Formula & Symmetry & Functional & Result \\
\hline
D019 Ti3Ga & P63/mmc & anisotropic Eliashberg theory in PBEsol & anisotropic Eliashberg Tc 0.0 K \\
Rb2Hg3Se4 & C222, orthorhombic & r2SCAN+rVV10 & electron density-of-states effective mass 0.14 m₀; electron effective mass in the lightest direction 0.10 m₀; effective electron mass mn* in the direction of largest mass 0.19 m₀; energy of the next band above the CBM at the same k-point, relative to the CBM 1.25 eV; DOS effective mass md* for holes 0.88 m₀; smallest principal effective mass of holes 0.16 m₀ \\
ScTiN2 & P4/nmm, tetragonal & DFT (r2SCAN) & mass density 4.84 g/cc; formation energy ΔEcp relative to the most competing phases 24 meV/atom; crystal binding energy relative to isolated atoms 6.61 eV per atom; DOS(EF) 0.25 per eV per atom \\
Rb2BiH & Pnma & G0W0 with spin-orbit coupling & calculated bandgap energy 1.39 eV \\